Computed values

PBEsol+DMFT predicts that Mn2AgAl3 (P4/mmm, No. 123) (uniaxially strained by -3% along [001]) has a largest paramagnetic-state d-shell local moment at long times of 1.992 Bohr magnetons and a largest unscreened (instantaneous) d-shell local moment of 2.590 Bohr magnetons.
DFT (PBEsol) predicts that Cu2Au2In3Sn (Pmm2, No. 25) has a cell volume per atom of 19 Å^3/atom.
mBEEF predicts that La2PdCuO6 (R-3, No. 148) ((0001)-plane biaxial strain: +2%) has a calculated energy band gap of 0.0 eV.
vdW-DF2 predicts that UO2Br (Cmcm, No. 63) (under uniaxial strain of +2.4% in the [100] direction, other dimensions fixed) has a total magnetic moment per atom of 0.2 μ_B/atom.
In the lab, Ar (fcc, Fm-3m) at ambient pressure shows a = 5.31 Å. In the lab, Ar (solid, Fm-3m) at ambient pressure shows a density of 1.65 g/cm³ (frozen solid). HSE06+D3 gives fcc Ar (4.5 GPa) a length of lattice vector a of 4.738 Å, a crystal density of 2.494 g cm⁻³, a nearest-neighbor distance averaged over all atoms of 3.350 Å, a shortest bond length from Ar to its first coordination sphere of 3.350 Å, a maximum distance from Ar to its first-shell neighbors of 3.350 Å and a (V − V0)/V0 of -37.65 %.
r2SCAN meta-GGA gives NaCuIn2Se2Te2 (C2, No. 5) a cell volume per atom of 30 Å^3/atom.
r2SCAN meta-GGA gives InAl4N2P3 (R3m, No. 160) ((0001)-plane biaxial strain: +1%) a cell volume per atom of 17 Å^3/atom.
r2SCAN meta-GGA gives SbSc3S4Te2 (Cm, No. 8) a harmonic mean of the directional hole effective masses of 1.268 m_0.
r2SCAN meta-GGA gives HfZr3Ti4Ge4 (Amm2, No. 38) ((010)-plane biaxial strain: -1.2%) a maximum distance from Hf to its first-shell neighbors of 2.809 Å and an ε⊥ (normal to the (010) plane) of 0.900 %.
DFT (PBEsol) predicts that Hg4SSeTe2 (Ama2, No. 40) has an E_form of -0.2 eV atom⁻¹.
revTPSS gives Pd5ZnSb (P4/mmm, No. 123) (remark: doubtful) an electronic density of states near the Fermi level (within about 0.2 eV) of 0.489 states/eV per atom.
DFT (PBEsol) predicts that Sr2Pd4As3Sb (P-4m2, No. 115) has a cell volume per atom of 20 Å^3/atom.